tetragonal AuAlTi2O6 (P4/mmm, tetragonal), pressurized to 3 GPa by DFT (r2SCAN) → computed energy gap 0.00 eV
rhombohedral Ag4Pb (R-3m, rhombohedral) by DFT (r2SCAN) → computed energy gap 0.00 eV
triclinic CdAuF5 (P-1, triclinic) by DFT-PBEsol → average electron effective mass 2.99 m0
UCo2Ni2In (Pm) by hybrid DFT (HSE06) (remark: doubtful: it includes the strain energy of another functional's geometry) → enthalpy of formation 0.10 eV/atom
orthorhombic CoPtNi3Al3 (Amm2, orthorhombic), +1.5% equibiaxial strain in (010), other strain components zero by BEEF-vdW → electronic DOS in a window of about ±0.2 eV centered on the Fermi energy 0.637 states/eV per atom
BaMoSe3 (Pm-3m) by hybrid DFT (HSE06) → bulk modulus 80 GPa
pyrochlore Lu2Pt2O7 by DFT-PBEsol → enthalpy of formation -2.11 eV/atom
rhombohedral B5P2Bi2Sb (R3m, rhombohedral), -3.6% equibiaxial strain in (11-20), other strain components zero by DFT-PBEsol → strain-induced change in total energy 40.54 meV per atom, average in-plane stress (σ_xx + σ_yy)/2 (tensile > 0) -12.05 GPa
orthorhombic Al7GaP2As6 (Pmm2, orthorhombic) by GFN1-xTB (tight binding) → bulk modulus 66 GPa
tetragonal Nb3Ag (P4/nmm, tetragonal) by DFT-PBEsol → electronic DOS in a window of about ±0.2 eV centered on the Fermi energy 0.816 states/eV per atom, G_VRH 37.77 GPa, aggregate Young's modulus Y (VRH) 105.5 GPa, elastic stiffness coefficient c11 249.9 GPa, elastic stiffness coefficient c12 135.4 GPa, elastic stiffness coefficient c13 130.8 GPa
CdMg7S6Se2 (P3m1), +2% biaxial strain in the (0001) plane by MS0 → hole effective mass (harmonic mean over directions) 0.729 m0
ZnSc2Zr (P4/mmm) by BEEF-vdW → mean atomic volume 21.3 Å^3/atom